First-principles data

Formula	Space group	System	Theory	Largest long-lived d-shell local moment in the paramagnetic state [μB]	max. d-shell μ_inst [μB]	Mass enhancement m*/m
Ti2CuAs3	#115	-	PBEsol+DMFT	0.148	1.603	1.141
Mg3RhGa2	Immm	+1% uniaxial strain along [100]	PBEsol+DMFT	0.067	1.048	1.039